First-principles data

a parallel bilayer of GaS sliding from AbbA BccB to AbbA CaaC stacking, under a vertical pressure of 2 GPa, sites lettered from the bottom, anions in capitals; r²SCAN+rVV10 (remark: not checked against measurements); C12 component of the monolayer's 2D stiffness tensor 22.9 N/m